tetragonal B2GeMn5(001) surface (space group I4/mcm, no. 140) by DFT (r2SCAN) → workfunction 4.60 eV
Mn2Ir (space group I4/mmm), (101) surface by DFT (r2SCAN) → workfunction 4.23 eV
α-titanium carbosilicide(10-12) surface by DFT (r2SCAN) → workfunction 3.49 eV [measured: Ti3SiC2 (P63/mmc): work function 5.07 eV]
monoclinic GaHf3InSiTa2(010) surface (space group P21/m, no. 11) by DFT (r2SCAN) → workfunction 3.71 eV
cubic Pt3Th(221) surface (space group Pm-3m, no. 221) by DFT (r2SCAN) → workfunction 3.82 eV
tetragonal Cr3Mn2(101) surface (space group I4/mmm, no. 139) by r2SCAN+rVV10 → workfunction 3.98 eV
Cr3Ge (space group P4/mmm), (111) surface by DFT (r2SCAN) → workfunction 4.45 eV
tetragonal Cr2InSnTi4(113) surface (space group P-4m2, no. 115) by DFT (r2SCAN) → workfunction 4.01 eV